DFT-r2SCAN gives In3GaO6 (Ia-3) a density of 6.91 g/cm³, an energy above competing phases of 39 meV/atom and a cohesive energy of 4.58 eV/atom.
DFT-r2SCAN predicts that CsRu6Al4As2 (P4/mmm) has a density of 7.15 g/cm³, an energy above competing phases of 110 meV/atom, a cohesive energy of 5.02 eV/atom and a states at Fermi level of 0.73 per eV per atom.
DFT-r2SCAN gives famatinite Cu3SbS4 a density of 4.72 g/cm³, an energy above competing phases of 15 meV/atom and a cohesive energy of 3.57 eV/atom. When it is measured, the density is 4.57 g/cm³ (famatinite).
DFT-r2SCAN gives HfCa4N4 (P-1, No. 2) a density of 4.34 g/cm³, an energy above competing phases of -16 meV/atom and a cohesive energy of 5.11 eV/atom.
r²SCAN+rVV10 gives SnBa3Si3Se (Pnma, No. 62) a density of 4.46 g/cm³, an energy above competing phases of 51 meV/atom and a cohesive energy of 4.36 eV/atom.
DFT-r2SCAN gives Ir8Na9O24 (P-1, No. 2) a density of 7.03 g/cm³, an energy above competing phases of 27 meV/atom, a cohesive energy of 4.49 eV/atom and a states at Fermi level of 0.21 per eV per atom.
revTPSS predicts that Ga2MoWB2 (Pmmn, No. 59) has a density of 10.62 g/cm³ and a states at Fermi level of 0.21 per eV per atom.
DFT-r2SCAN gives OsNbSb (P-62m, No. 189) a density of 12.43 g/cm³, an energy above competing phases of 517 meV/atom, a cohesive energy of 5.57 eV/atom and a states at Fermi level of 0.58 per eV per atom.
r²SCAN+rVV10 predicts that Sn4PdTe4 (R3m, No. 160) has a density of 6.52 g/cm³, a cohesive energy of 3.23 eV/atom and a states at Fermi level of 0.266 per eV per atom.
DFT-r2SCAN gives Ta8RbC4O2Se6 (P-3m1, No. 164) a density of 7.89 g/cm³, a cohesive energy of 6.69 eV/atom and a states at Fermi level of 0.215 per eV per atom.
r²SCAN+rVV10 predicts that InBH4 (F-43m, No. 216) has a density of 2.89 g/cm³, an energy above competing phases of 95 meV/atom and a cohesive energy of 3.02 eV/atom.
r²SCAN+rVV10 predicts that Hf5Sc9CsS24 (P2/m, No. 10) has a density of 3.63 g/cm³ and a cohesive energy of 5.77 eV/atom.